HSE06-D3(BJ)//r2SCAN+rVV10 run on GaN(0001)-2×2, N adatom structure, H-covered, reaction GaCl3(g) + H* → GaCl2* + HCl(g) (exchange with a surface group; the molecule's Cl atom bonds to the surface group's H atom, and the rest of the molecule stays on the surface) at a surface N adatom, 1.05 nm² cell (remark: not checked against measurements; the saddle may be that of another motion) finished: E_a from the adsorbed state = 3.36 eV, saddle-point energy relative to the separated reactants = -0.21 eV, E_b,rev referenced to the adsorbed products = 0.00 eV, energetic span δE, max(E_j − E_i) with state j after state i, desorption included = 3.86 eV
r2SCAN-D4//PBE0-D3(BJ) run on gas-phase reaction Hf(CH2tBu)(NMe2)3 → Hf(NMe2)3 + CH2tBu (remark: not checked against measurements) finished: bond-breaking enthalpy at 298 K = 291.0 kJ/mol
ωB97M-V/SMD//B3LYP-D4 run on aqueous cleavage of the Sn-O bond of Sn(OH)3-OIn(OH)2(H2O) (a cluster model of an oxide of In, Ga, Zn or Sn, such as IGZO or ITO) by H2O2 (keeping its O-O bond), 3 further explicit waters, etchant at 1 mol/L, a path on which the metal first binds the new group (remark: this method missed its lab check; includes the metal's uptake of water; the metal may hold too few waters; forms with a further bridge, which can be much lower, were left out) finished: relative electronic energy of the product complex (separated reactants set to zero) = -127.8 kJ/mol
HSE06 (partly with r2SCAN force constants) + T-matrix and Boltzmann transport run on ZnInGaO4 (space group R3m), Nb(Ga), ordered model, charge +2, no free-carrier scattering, averaged over directions (remark: the same calculation in r2SCAN missed its lab check on dopants that give free carriers; the defect's scattering is probably a little low; the real, disordered material conducts heat much less well) finished: defect concentration for a 10% reduction in lattice thermal conductivity at room temperature = 9.2e+19 per cm³
scalar-relativistic MP2 run on an isolated pair of neutral Ni and Bi atoms, lowest electronic state found, classical scattering by the repulsive part of the potential, by centre-of-mass energy (remark: not checked against measurements; less sure, as one determinant describes the pair poorly; far from CCSD(T), as second order isn't enough) finished: σ_m at 100 eV = 4.70 Å², σ_m at 300 eV = 3.07 Å²
PBEsol ΔSCF on r2SCAN+rVV10 geometries run on H-terminated Si(100)-(2×1) (one H per dimer atom), O atom (in C5H3F6O2; bonded to H and C; donating an H bond to O) of reacted hexafluoroacetylacetone (enol) (turned into C5H3F6O2 (with H from the slab, on Si)), coverage 0.85 per nm² (remark: not checked against measurements; other products may be lower) finished: core-level O 1s binding-energy shift (relative to O bonded to H and C in gaseous Hhfac) = -2.34 eV
ωB97X-D3(BJ) run on gaseous Co(CO)(NO)(PF3), name: carbonyl(nitrosyl)(trifluorophosphine)cobalt finished: zero point energy (ZPE) = 0.704 eV
HSE06 on r2SCAN geometries run on amorphous In-Ga-Zn-O (In:Ga:Zn = 1:2:1), O atom (bonded to 2 Ga and 1 Zn at 1.83 to 1.95 Å), defect-free, quenched sample 2 (remark: such values missed their lab check; a learned potential made the glass) finished: ¹⁷O NMR quadrupolar coupling parameter C_Q = 4.07 MHz
PBEsol (partly with r2SCAN force constants) + T-matrix and Boltzmann transport run on rutile SnO2 (space group P42/mnm), Ca on Sn's site, charge -2, no free-carrier scattering, 1e20 defects/cm³, 300 K, relaxation-time approximation (remark: the same calculation in r2SCAN missed its lab check on dopants that give free carriers; the defect's scattering is probably a little low) finished: upper cutoff frequency for 50% of the cumulative phonon thermal conductivity = 2.6 THz, phonon mean-free-path threshold below which 50% of heat conduction occurs = 66 nm
r2SCAN+rVV10 run on 5-coordinated surface site of ScF3 (100), reaction Sc(NMe2)* + F* + HNMe2(g) → Sc(NMe2)2* + HF(g) at a top Sc atom (originally bonded to 5 F), 1.62 nm² cell (remark: not checked against measurements; a state may be metastable) finished: ΔE_rxn for the ligand-uptake step = 1.53 eV
ωB97M-V//ωB97X-D3(BJ) run on gaseous GaBr2(NCMe), name: (acetonitrile)dibromogallium (remark: not checked against measurements) finished: EA_ad (anion is a loosely bound fragment complex) = 3.15 eV
r2SCAN+rVV10 run on freestanding HfO2 membrane with (001) faces and 3 cation layers, derived from the polar oIII polymorph (Pca2_1), polar axis c, with 1 × (F⁻ added on the positive face and O replaced by F on the negative face) per 26 Å² cell (remark: not checked against measurements) finished: average bond length of 2-fold coordinated F at the negative polar surface = 2.13 Å, mean atoms-in-molecules (AIM) charge per F atom bonded to 2 cations at the negative (P−) polar face = -0.76 e, average bond length of 2-fold coordinated O at the negative polar surface = 1.98 Å, mean atoms-in-molecules (AIM) charge per O atom bonded to 2 cations at the negative (P−) polar face = -1.20 e, average bond length of 3-fold coordinated O at the negative polar surface = 2.16 Å, mean atoms-in-molecules (AIM) charge per O atom bonded to 3 cations at the negative (P−) polar face = -1.34 e
PBE0-D3(BJ)//ωB97X-D3(BJ) run on the reactant complex of the gas-phase insertion SiCl(CH3)3 + SiH2 → CH3SiH2SiCl(CH3)CH3, singlet (remark: not checked against measurements) finished: ΔH_298 with respect to the isolated reactants = -56.6 kJ/mol
scalar-relativistic MP2 run on pair of neutral Cl and Re atoms in vacuum, lowest electronic state found, head-on collision, by centre-of-mass energy (remark: not checked against measurements) finished: r_min(E = 300 eV) = 0.827 Å, r_min(E = 1000 eV) = 0.592 Å, r_min(E = 3000 eV) = 0.4191 Å
r2SCAN run on Sc-doped wurtzite AlN with Sc on 33.3% of cation sites, (0001) film at +1% biaxial strain, one quasi-random Al32Sc16N48 cell (remark: not checked against measurements) finished: lattice parameter a = 3.296 Å, c-axis lattice constant = 4.950 Å
r2SCAN+rVV10 run on one adsorbed Bi atom on an Mo(110) substrate, unreacted with the surface (remark: this method missed its lab check) finished: energy released on adsorbing a free atom from vacuum (positive if exothermic) = 4.39 eV
HSE06 (partly with r2SCAN force constants) + T-matrix and Boltzmann transport run on zinc-blende InP, Sn(In), charge +1, no free-carrier scattering, 1e20 defects/cm³ (remark: the same calculation in r2SCAN missed its lab check on dopants that give free carriers; the defect's scattering is probably a little low) finished: average defect scattering rate of 0.5 THz phonons from the force-constant difference alone = 0.0028 ns⁻¹, average defect scattering rate of 1 THz phonons from the force-constant difference alone = 0.057 ns⁻¹, average defect scattering rate of 1.5 THz phonons from the force-constant difference alone = 0.79 ns⁻¹, average defect scattering rate of 2 THz phonons from the force-constant difference alone = 9.9 ns⁻¹, average defect scattering rate of 3 THz phonons from the force-constant difference alone = 24 ns⁻¹
B2GP-PLYP-D3(BJ)//ωB97X-D3(BJ) run on reaction CrO2Cl(g) + e⁻ → CrOCl⁺(g) + O(g) + 2e⁻ (remark: not checked against measurements; the double hybrid and the other functionals disagree; spin-contaminated; a ground state's spin is unsure) finished: 0 K thermochemical limit for the reaction = 12.83 eV
rev-vdW-DF2 run on the reaction Mo(NH2)Br* + H* → Mo(NH2)* + HBr* on Mo/N-terminated β-Mo2N(001) (remark: the saddle is only one stage's, and another may be higher; DFT didn't follow the whole path) finished: length of the breaking Mo-Br bond in the transition state = 2.55 Å, Br–H distance in the transition state, forming bond = 1.66 Å, abs(ν_imag) at the TS, rigid slab = 500 cm^-1, net Bader charge of the adsorbate at the transition state = -0.32 e, zero-point vibrational energy correction to the forward reaction barrier = -0.04 eV
PBEsol on rescaled r2SCAN geometries run on Nb (space group Im-3m), N trapped at a vacancy, vacancies in equilibrium, under 1 bar each of NH3 and H2, if no compound forms (remark: not checked against measurements) finished: base-10 logarithm of the solid solubility of nitrogen at 100 °C in atoms per matrix atom = -7.5, base-10 logarithm of the solid solubility of nitrogen at 400 °C in atoms per matrix atom = -3.0
PBE0-D3(BJ)/SMD//B3LYP-D4 run on the aqueous cleavage of the Si-O bond of Si(CH=CH2)(OH)2-OSiH3 (a cluster model of a low-k film or a silane's monolayer) by H3PO4, 3 further explicit waters, etchant at 1 mol/L, a second alternative to the lowest path found, associative path (remark: this method missed its lab check) finished: free energy of activation ΔG_act (25 °C, max. rise from reactants or any prior minimum) = 86.2 kJ/mol
PBE0-D3(BJ)//ωB97X-D3(BJ) run on gaseous Ta(NtBu)Cl, name: (tert-butylimido)chlorotantalum (remark: not checked against measurements) finished: vertical IE = 7.02 eV, adiabatic ionization energy = 6.79 eV, EA_v = 1.28 eV, adiabatic EA = 1.57 eV, VDE (anion) = 1.84 eV
B2GP-PLYP-D3(BJ)//ωB97X-D3(BJ) run on reaction TaF2Cl3(g) + e⁻ → TaFCl3⁺(g) + F(g) + 2e⁻ (remark: not checked against measurements) finished: 0 K thermochemical limit for the reaction = 12.76 eV
harmonic transition-state theory on r2SCAN+rVV10//rev-vdW-DF2 run on the reaction Ir(EtCp)(cod)* + H* → Ir(cod)* + EtCpH* on Ir(111), EtCpH: 1-ethylcyclopentadiene, cod: 1,5-cyclooctadiene (remark: the same calculation in rev-vdW-DF2 missed its lab check on barriers; the path may rise further; only an estimate, as no saddle converged) finished: log10 of the forward rate constant in s⁻¹ at 200 °C, per site at unit coverages = 3.7, log10 of the forward rate constant in s⁻¹ at 300 °C, per site at unit coverages = 5.1, log10 of the forward rate constant in s⁻¹ at 400 °C, per site at unit coverages = 6.1, lg(k_rev/s⁻¹) at 300 °C, site-normalised, unit coverages = -17.3
PBEsol run on the Si vacancy on Pd/Si-terminated Fe2P-type Pd2Si(11-21), top atoms shifted to the lowest form found in the cut's own cell (remark: not checked against measurements; may depend on the cell's size; the crystal distorts easily, so it may depend on the cell) finished: ΔE_f^eff vs. stoichiometric bulk at 300 °C = 0.93 eV
RPBE//r2SCAN+rVV10 run on Ru(0001) + (2×2)-O_hcp at θ = 1/4, reaction MoOCl4 → MoCl4* + O*, 1.01 nm² cell (remark: not checked against measurements) finished: energy change of reaction from isolated reactants to adsorbed products = -0.55 eV
r2SCAN run on alpha2-Au3Zn, r2SCAN structure, axes c < b < a finished: G/A (ballistic) across (111) = 0.420 ×10¹⁵ S/m²
r2SCAN+rVV10//rev-vdW-DF2 run on *SiHOCH(CH2N(CH3)2)(CH3) → *SiOCH(CH2N(CH3)2)(CH3) + *H over Cu(111) (remark: not checked against measurements) finished: reaction energy with each species adsorbed separately = 0.05 eV
r2SCAN-D4//ωB97X-D3(BJ) run on gas-phase dissociative ionization e⁻ + ZnEt2 → ZnEt + C2H5⁺ + 2 e⁻ (remark: not checked against measurements) finished: 0 K thermochemical limit for the reaction = 10.83 eV
PBEsol on r2SCAN geometries run on Mo interstitial in amorphous SiBCN with an H content of 8%, charge 0, mean over cells' lowest sites (remark: not checked against measurements; the glass is a bond-switching model; the guest binds to a flaw of the glass in some cells; the glass settled further in some cells; this method may prefer other sites) finished: solution energy referenced to bulk Mo = 0.46 eV, solution energy (atomic Mo reference) = -6.66 eV
HSE06 run on oxygen adatom on a free-standing trigonal-prismatic (2H) WTe2 monolayer finished: stable charge state at midgap Fermi level = 0.00 e, one and only stable charge state = 0.00 e
RPBE run on WSi2 (space group I4/mmm), C11b structure, in shear on (110) along [1-11], other stresses relaxed (remark: the same calculation in r2SCAN missed its lab check) finished: ideal shear strength (first maximum of the true stress) = 26.3 GPa